Simulation summary

HSE06 gives Sr8Bi6PaSbO24 (space group P-1) a ΔEf of -2.1 eV per atom.
r2SCAN gives tetragonal Li3MgCu2Si2 (space group P-4m2) a ΔEf of -0.2 eV per atom.
r2SCAN+rVV10 predicts that rhombohedral GeSe (space group R3m) has a ΔEf of -0.2 eV per atom. Experimentally, GeSe (Pnma) has a formation enthalpy of -50.3 kJ/mol (298.15 K, fluorine combustion calorimetry).
r2SCAN gives cubic aluminum nitride (space group F-43m) a ΔEf of -1.6 eV per atom. Measurements on AlN (hexagonal, P63mc) find a formation enthalpy of -78.47 kcal/mol.
r2SCAN+U predicts that monoclinic HoNbO3 (space group P2_1) has a ΔEf of -3.4 eV per atom.
r2SCAN+rVV10 gives monoclinic Dy6MgSc2HfS14 (space group P2/m) a ΔEf of -2.2 eV per atom.
HSE06 gives trigonal RbZr2N3 (space group P-3m1) a ΔEf of -1.4 eV per atom.
r2SCAN predicts that monoclinic Cs4SnO4 (space group P2_1/c) has a ΔEf of -1.6 eV per atom.
r2SCAN predicts that tetragonal KUS3 (space group I4/mcm) has a ΔEf of -1.6 eV per atom.
HSE06 predicts that BeAsP (space group P41212) has a ΔEf of -0.3 eV per atom.
r2SCAN+rVV10 gives Li2W4O8I3Br7 (space group P-1) a ΔEf of -1.5 eV per atom.
r2SCAN+rVV10 gives GaAl(H2S)BrCl5·H2O (space group P-1) a ΔEf of -1.2 eV per atom.
r2SCAN predicts that rhombohedral Pt5Al2O4 (space group R3m) has a ΔEf of -1.6 eV per atom.
r2SCAN+U predicts that rhombohedral MgRh2TiO6 (space group R3) has a ΔEf of -2.1 eV per atom.
HSEsol predicts that rhombohedral lithium metavanadate (space group R3c) has a ΔEf of -2.4 eV per atom.
r2SCAN+rVV10 predicts that monoclinic In3GaSeS3 (space group P2_1/m) has a ΔEf of -0.7 eV per atom.
r2SCAN gives hexagonal Mn3N (space group P6_322) a ΔEf of -0.3 eV per atom. Experimentally, Mn3N (phase not stated) has a formation enthalpy of -31.2 kcal/mol (298 K).
r2SCANh gives orthorhombic MgGaON (space group Pca2_1) a ΔEf of -1.7 eV per atom.
r2SCAN gives orthorhombic vanadium(III) oxide (space group Pbcn) a ΔEf of -2.6 eV per atom. In the lab, V2O3 (R-3c) shows a formation enthalpy of -1219 kJ/mol (298 K).
r2SCAN gives Sr2CeO4 (space group Pbca) a ΔEf of -3.3 eV per atom.
r2SCAN+U predicts that tetragonal K9NaNi5O10 (space group I4) has a ΔEf of -1.3 eV per atom.
HSE06 predicts that monoclinic Pt2SnO6 (space group C2/m) has a ΔEf of -0.8 eV per atom.
r2SCAN predicts that tetragonal NaSr4Sc2B8O18ICl2 (space group P4_2nm) has a ΔEf of -2.9 eV per atom.
LDA predicts that tetragonal CsGaP2 (space group P-42_1m) has a ΔEf of -0.5 eV per atom.
r2SCAN predicts that cubic CaY3CO3 (space group Pm-3m) has a ΔEf of -2.6 eV per atom.
r2SCAN+U gives LiCr(SeO3)2 (space group P3) a ΔEf of -1.5 eV per atom.
r2SCAN gives cubic YMgAu2 (space group Fm-3m) a ΔEf of -0.8 eV per atom.
rev-vdW-DF2 gives hexagonal Hf2Te3 (space group P6_3/mmc) a ΔEf of -0.7 eV per atom.
r2SCAN predicts that Y2Pd2O7 (space group Fd-3m) has a ΔEf of -2.2 eV per atom.
r2SCAN gives Sr2ScGaO5 (space group Ima2) a ΔEf of -3.1 eV per atom.
r2SCAN+U gives tetragonal NiPdO2 (space group I4_122) a ΔEf of -0.9 eV per atom.
r2SCAN predicts that monoclinic Pt5Te4 (space group P2_1/c) has a ΔEf of -0.3 eV per atom.